{"compound": "Hf4NiSi", "space_group": "P4/mcc", "method": "DFT-r2SCAN", "modulus of rigidity (G) [GPa]": 53, "elastic modulus [GPa]": 140}
{"compound": "Zr4RhN2", "space_group": "#139", "method": "DFT-r2SCAN", "energy above the convex hull of competing phases [meV per atom]": 71}